crystal, symmetry, case, functional, remark, ⁹¹Zr nuclear quadrupole coupling constant (NQCC) [MHz]
monoclinic ZrO2, P21/c, "vacancy of O next to a vacancy of O, charge -1, spin 1/2, on the O site with 4 Zr at a mean 2.21 Å and the O site with 4 Zr at a mean 2.21 Å, about Ci symmetry, nucleus: Zr with 6 O at 2.05 to 2.26 Å, 3.46 Å from the atom with the most spin, mean of 2 alike", DD-PBE0 on HSE06 geometries, not checked against measurements, -37.5